Simulation summary

ordered Ni3Te1.5Se0.5 in R3 was studied in MACE-MPA-0 (machine-learned potential), where its bulk modulus equals 85 GPa.